DFT results

When the B_Si defect in 4H-CSi (space group P63mc) (4H polytype, charge -1, C3v symmetry) is calculated with RPBE at r2SCAN's lattice, the mean distance from B to 4 C neighbours (for the defect's B) is 1.759 Å.